Computed values

With DFT (PBEsol), we obtain for the (110) face of V3 W1 (space group Fm-3m) (8.5 Å slab) an average DOS within approximately ±0.2 eV of the Fermi level of 1.238 states/eV per atom.
Calculations on the (001) surface of HfTaGe (space group I4/mmm) (14.6 Å film) with SOGGA yield an average DOS within approximately ±0.2 eV of the Fermi level of 0.567 states/eV per atom.
With WC, we obtain for the (110) face of Nb1 Ru1 Ta1 W1 (space group F-43m) (6.7 Å slab) (remark: doubtful) an average DOS within approximately ±0.2 eV of the Fermi level of 1.034 states/eV per atom.
With r2SCAN meta-GGA, we obtain for the (101) face of V4 W3 (space group I4/mmm) (9.1 Å slab) an average DOS within approximately ±0.2 eV of the Fermi level of 0.983 states/eV per atom.
With r2SCAN meta-GGA, we obtain for a La-on-K substitution (LaK) in Hf1 K2 O6 Ta1 (space group Fm-3m) (1-in-8 replacement) an average DOS within approximately ±0.4 eV of the Fermi level of 0.366 states/eV per atom.
With r2SCAN+rVV10, we obtain for the (001) face of Sn1 Y2 Zn1 (space group P2₁/m) (7.9 Å slab) an E_surf of 1.48 J m-2.
With DFT (PBEsol), we obtain for the (10-10) face of Co2 Cu3 Ti3 (space group P-62m) (5.6 Å slab) an E_vac − EF of 4.03 eV.
With r2SCAN meta-GGA, we obtain for Na2 O4 Pd1 Zn1 (space group P2/m) a calculated band-gap energy of 0.58 eV.
Calculations on an Au-on-Ni substitution (AuNi) in Al5 Fe4 Ni1 (space group P4/mmm) (1-in-4 replacement) with r2SCAN meta-GGA (remark: doubtful) yield a ΔE_sub of -1.16 eV.
Calculations on Hf substituting for Zr (site 3 of 3) in Zr5Ru (space group P4/mmm) (1 in 20) with BEEF-vdW yield a ΔE_sub of 0.06 eV.
Calculations on Au1 B1 Ni3 Y1 (space group P-31m) with r2SCAN meta-GGA yield a lattice parameter a of 5.120 Å and a cell length c of 7.125 Å.
With optB88-vdW, we obtain for the (11-20) face of As1 Ca1 La1 Se1 (space group R3m) (10.7 Å slab) an E_vac − E_VBM of 3.78 eV.